Calculated properties

Task: estimate the vdW-DF-cx result for an ultrathin sheet of SnSTe (P3m1, no. 156) (4 layers).
Answer: work function 5.57 eV

Task: estimate the MS2 result for a thin film exposing the (110) face of AlCu (about 8 Å thick, with Ir for the outermost Al).
Answer: work function 5.03 eV

Q: What does AM05 give for the (0001) surface of D019 WCo3 (P63/mmc) (6.1 Å film)?
A: The work function is 4.80 eV.

Q: What does r2SCAN+rVV10 give for the (10-11) surface of AuCu4 (R-3m) (4.6 Å film)?
A: The work function is 4.69 eV.

Q: What does PBE+D3(BJ) give for an ultrathin sheet of TiSn$_2$Se$_6$ (C2/m, no. 12) (1 layer)?
A: The work function is 5.62 eV.

Q: What does vdW-DF-C09 give for an ultrathin sheet of MoSeTe (P6$_3$mc, no. 186) (4 layers) (remark: doubtful)?
A: The work function is 3.48 eV.

Task: estimate the DFT (LDA) result for the (001) face of C49-TiSi$_2$ (8.9 Å film).
Answer: work function 4.70 eV
In experiments on TiSi2 (Fddd), the work function is 4 eV (approximate mid-value of reported values).

Task: estimate the DFT-PBEsol result for the (100) face of MnP (Pnma, no. 62) (10.3 Å film).
Answer: work function 4.91 eV

Q: What does DFT (LDA) give for the (110) face of Fe$_2$CoNi (P4/mmm, no. 123) (8.1 Å film)?
A: The work function is 5.09 eV.

Q: What does rVV10 give for the (010) face of Na$_2$PtO$_2$ (Immm, no. 71) (9.3 Å film)?
A: The work function is 3.17 eV.

Q: What does DFT-PBEsol give for the (111) surface of Au (Im-3m) (7.5 Å film)?
A: The work function is 5.15 eV.
In experiments on Au (Fm-3m), the work function is 5.3 eV (single crystal, (111) face).

Task: estimate the DFT (r2SCAN) result for the (100) face of PdNiGe$_2$ (Pmn2$_1$, no. 31) (7.0 Å film).
Answer: work function 4.60 eV

Q: What does DFT-PBE give for the (11-20) surface of anti-CdI2-type Ti2O (P-3m1) (7.4 Å film)?
A: The work function is 3.18 eV.

Q: What does DFT-PBEsol give for the (11-20) surface of Co3Ge2 (P-6m2) (5.8 Å film)?
A: The work function is 4.91 eV.

Task: estimate the MS2 result for a sheet of VTaTe4 (P2/m) (2 layers).
Answer: work function 4.72 eV

Q: What does DFT-PBEsol give for the (001) face of AuCu$_5$ (P2/m, no. 10) (6.4 Å film)?
A: The work function is 4.64 eV.